First-principles data

We ran SevenNet-0 (machine-learned potential) on CsZnInCl6 (P312) and found that its C44 is 5.50 GPa, its VRH Poisson's ratio is 0.341, its longitudinal wave speed c_L in a polycrystal is 2.921 km/s, its v_t (polycrystal) is 1.436 km/s and its Debye characteristic temperature from elastic data is 150.3 K.
We ran r²SCAN on trigonal Cd₂Ag₂ScLaP₄ (P3m1, No. 156) and found that its electron effective mass m* is 0.53 m0.